First-principles data

Formula	Space group	System	Theory	Isotropic surface stress f (tensile positive) [N/m]
Pt5Ni3	#123	(100)-oriented surface, terminated by a half layer of Ni2Pt2, with NiPt3 beneath	r²SCAN	3.6
MnCaSi	#129	(001)-oriented surface, Ca-terminated, with Si beneath	r²SCAN	1.0
Ru3LaB2	#191	(11-21)-oriented surface, terminated by a half layer of Ru, with LaRu2B2 beneath	r²SCAN	1.8
K2Ni(H2P2O7)2·2H2O	#2	(100)-oriented surface, terminated by H (out of HO), with O (out of HO) and K beneath	r2SCAN+U	0.1
Al2MnCr2Mo	#99	(100)-oriented surface, terminated by a half layer of CrMnAl, with MoCrAl beneath	r²SCAN	2.0
Mg4ScY5	#123	(101)-oriented surface, terminated by 0.5 Mg (out of YMg), with YMg0.5 (out of YMg), YMg and YSc beneath	r²SCAN	1.2
Y6La5Ca	#12	(10-1)-oriented surface, Y6La5Ca-terminated, with Y6La5Ca beneath	r²SCAN	0.5
W2Rb3Cl9	#194	(10-10)-oriented surface, terminated by a half layer of RbCl, with 2 Cl beneath	r2SCAN+U+rVV10	0.0
SbSe2	#12	(111)-oriented surface, Se-terminated, with Se and Sb beneath	r2SCAN+rVV10	-0.2
VNbO5	#129	(001)-oriented surface, O-terminated, with Nb and 4 O beneath	r²SCAN	1.1
Au4Mn	#87	(121)-oriented surface, Au4Mn-terminated, with Au4Mn beneath	r²SCAN	2.6
ScZrIn	P63/mmc	(11-20) surface, ending in ScZrIn over ScZrIn	r²SCAN	1.2